Computed values

GGA-PBEsol predicts that TiAlO3 (P63/mmc) has a relative total energy (R32 phase taken as zero) of 160.5 meV/atom.

PBE+U gives VAlO3 (R-3, No. 148) (remark: doubtful: it includes the strain energy of another functional's geometry) a relative total energy (R32 phase taken as zero) of -143.3 meV/atom.